{"formula": "RuRhAs₂", "sg": "Pmc2₁, No. 26", "xc": "HSE06 hybrid DFT", "formation energy from the elements [eV/atom]": -0.62}
{"formula": "AlV₃O₆", "sg": "R-3, No. 148", "xc": "r2SCAN meta-GGA", "formation energy from the elements [eV/atom]": -2.76}
{"formula": "Al3H6B2C3P5O20", "sg": "P21", "xc": "HSE06 hybrid DFT", "formation energy from the elements [eV/atom]": -2.06}
{"formula": "Cs₂Li₂SeS", "sg": "Pmma, No. 51", "xc": "HSE06 hybrid DFT", "formation energy from the elements [eV/atom]": -1.28}